First-principles data

Task: estimate the r²SCAN+rVV10 result for La8As3Se5 in R-3m.
Answer: arsenic electric field gradient (Vzz) -0.90 ×10²¹ V/m², quadrupole asymmetry parameter for arsenic 0.70, magnitude of CQ(As) 6.77 MHz and highest ν_NQR(As) 3.65 MHz

Q: What does r²SCAN+rVV10 give for Li3AgTh2Te6 in C2/m?
A: The E_form is -1.13 eV atom⁻¹.

Task: estimate the DFT (r2SCAN) result for Ni4B3 in Pnma.
Answer: color coordinate L* 80, CIELAB a* 1, CIELAB yellow-blue coordinate b* 5 and chroma in the CIE L*a*b* colour space 5

Q: What does r²SCAN+rVV10 give for C22H12N4 in P-1?
A: The effective mass of electrons is 4.10 m0.